Task: estimate the MACE-MPA-0 (machine-learned potential) result for hexagonal In3Ni2ZnMg3 [P-62m, hexagonal] (remark: without LO-TO splitting).
Answer: ω_max(Γ) 252 cm⁻¹

Q: What does SCAN give for cubic PdIrSi [F-43m, cubic]?
A: The DOS near E_F (about ±0.2 eV) is 0.316 states/eV per atom and the Fermi-surface average of v_F is 9.582 10⁵ m/s.

Q: What does PBEsol give for monoclinic Nb6C2ON3 [Cm, monoclinic] (+2.4% equibiaxial strain in (001))?
A: The calculated bandgap is 0.00 eV.

Task: estimate the PBEsol result for tetragonal In4NiRh2 [I4/mmm, tetragonal].
Answer: average volume per atom 17.8 Å^3/atom